With DFT (PBEsol), we obtain for Mo4 Si10 V1 (I4/mmm) (uniaxial strain ∥ [001]: +0.8%) an average transverse strain of -0.148 %. Calculations on Li2 Nb1 O6 Ta1 (R-3) with PBE+U yield a calculated energy gap of 2.83 eV. With DFT (PBEsol), we obtain for Co1 Fe2 Ni1 (P4/mmm) a ΔH_f of 0.01 eV atom⁻¹. With DFT (PBE), we obtain for Be1 Mg1 Se4 (P2_1/c) an average Se-site bond length (4 nearest neighbors) of 2.564 angstrom. Calculations on SnSi2 (I-4m2) (-0.8% biaxial strain in the (110) plane) with DFT (r2SCAN) yield a strain energy of 1.320 meV/atom and an average in-plane normal stress (+ tensile, − compressive) of -1.079 GPa. Calculations on Ge3 Si7 Sn2 (Cm) with DFT (r2SCAN) yield a density of electronic states g(E) within roughly 0.4 eV on either side of the Fermi level of 0.153 states/eV per atom. With optB88-vdW, we obtain for Ga1 H2 Sc1 Te2 (Pmm2) (remark: doubtful: the k-mesh, or the interpolation on it, may be too coarse) a density of electronic states g(E) within roughly 0.2 eV on either side of the Fermi level of 0.210 states/eV per atom. Calculations on an atomically thin sheet of Bi1 Br1 In1 P1 with MACE-MPA-0 (machine-learned potential) yield a minimum optical phonon frequency ω_min at the Γ point (imaginary modes negative) of 47.91 cm^-1. Calculations on MgSn2O3 (P21/m) with DFT (PBE) yield a cell volume per atom of 20.1 Å³ per atom. Calculations on Ta2ZrMoC2 (P3m1) with DFT (r2SCAN) yield a density of electronic states g(E) within roughly 0.2 eV on either side of the Fermi level of 0.551 states/eV per atom. With DFT (PBEsol), we obtain for an atomically thin sheet of Sb2 Te3 an effective mass of electrons of 0.10 m0. Calculations on O8 Si3 Sn1 (C2/m) (C2/m ordering) with DFT (r2SCAN) yield a mass density of 5.190 g/cc, an average nearest-neighbour interatomic distance of 1.800 angstrom, an a of 8.613 angstrom, a b of 5.654 angstrom, a lattice parameter c of 9.583 angstrom and a β (conventional cell) of 114.8 deg. With MACE-MPA-0 (machine-learned potential), we obtain for Ba1 Hf1 O6 Pb1 Sr1 (Pmm2) (remark: without LO-TO splitting) a highest phonon wavenumber at q = 0 (without LO–TO splitting) of 702 cm^-1. Calculations on Ta (Im-3m) with DFT (PBEsol) yield an incompressibility of 208 GPa. When it is measured, the bulk modulus is 196.3 GPa. With SCAN, we obtain for As1 Ga1 In1 Sb1 (Pmm2) (-1.5% isotropic strain within the (010) plane) a strain energy of 4.361 meV/atom and an average in-plane normal stress (+ tensile, − compressive) of -1.592 GPa. With LDA (VWN), we obtain for an atomically thin sheet of Mo1 S2 Se2 W1 (biaxially strained in plane by +2.25%) an effective mass of electrons of 0.37 m0. Calculations on 2H-SnS2 (P-3m1) (-0.8% biaxial strain in the (0001) plane) with PBE+D3(BJ) yield an a of 3.638 angstrom, a lattice parameter c of 5.840 angstrom, a mass density of 4.536 g/cc, an average nearest-neighbour interatomic distance of 2.574 angstrom, a shortest bond length from Sn to its first coordination sphere of 2.574 angstrom and a maximum first-shell bond length around tin of 2.574 angstrom. Experiment gives unstrained SnS2 (CdI2 type (C6), P-3m1) a = 3.645 Å. Experiment gives unstrained SnS2 (hexagonal, P-3m1) a density of 4.51 g/cm³. Calculations on Ba1 Hf1 O6 Sr1 Ti1 (Pmm2) with SevenNet-l3i5 (machine-learned potential) yield a ΔH_f of -3.24 eV atom⁻¹. With DFT (PBE), we obtain for Sr2NBr (R-3m) (on the lattice of Sr2NCl) a static dielectric constant κ of 13.9. With rigid-ion Morse (force field), we obtain for LiNbO3-type MgTiO3 a G_H of 103.7 GPa, an E_VRH of 264.3 GPa, a C11 of 344.7 GPa, a C12 of 127.0 GPa, a C13 of 119.3 GPa and a C33 of 333.1 GPa. Calculations on Cd1 O2 Sn1 (Cm) (constrained to the SnGeO2 lattice) with DFT (r2SCAN) yield a hole effective mass (harmonic mean over directions) of 0.869 m0. Calculations on Al1 O3 Sc1 (R32) with DFT (PBEsol) yield a ΔH_f of -3.30 eV atom⁻¹. With SevenNet-l3i5 (machine-learned potential), we obtain for SrZrO3 (Amm2) (remark: without LO-TO splitting) a highest phonon wavenumber at q = 0 (without LO–TO splitting) of 547 cm^-1. Calculations on Au3 Sn1 (I4/mmm) with DFT (r2SCAN) yield a cell volume per atom of 19.1 Å³ per atom. Calculations on Cr2 Mn1 Ni2 Pt3 (Cmmm) with PET-OMat-S (machine-learned potential) (remark: not the ground state) yield a ΔH_f of -0.19 eV atom⁻¹. Calculations on N3 Nb1 Ta5 (Cm) (-2% isotropic strain within the (001) plane) with DFT (r2SCAN) yield an a of 5.182 angstrom, a b of 8.992 angstrom, a lattice parameter c of 5.028 angstrom, a mass density of 14.74 g/cc, an average nearest-neighbour interatomic distance of 2.132 angstrom and a shortest bond length from N to its first coordination sphere of 2.125 angstrom. With PET-MAD-S 1.6 (machine-learned potential), we obtain for Hg1 Se2 Zn1 (P3m1) (ordered P3m1 structure with 12% unlike-atom pairs) a ΔE relative to the P3m1 ordered structure (25% unlike pairs) of -1.598 meV/atom. With DFT (PBEsol), we obtain for Ge3N4 (P31c) (-2% biaxial strain in the (0001) plane) an effective mass of electrons of 0.27 m0. With MACE-MPA-0 (machine-learned potential), we obtain for Al2 Ni1 Ru1 (P4/mmm) a cell volume per atom of 12.9 Å³ per atom. With PBE0@PBE, we obtain for an atomically thin sheet of S1 Se1 Sn1 a calculated direct gap E_g,dir of 2.255 eV. With HSE06@PBE, we obtain for As2 Ga5 P2 Sb1 (Cm) a calculated direct gap E_g,dir of 1.299 eV. Calculations on Ga1 In3 O6 (R3) (uniaxial strain ∥ [0001]: -1.2%) with HSE06@PBE yield a calculated energy gap of 2.70 eV.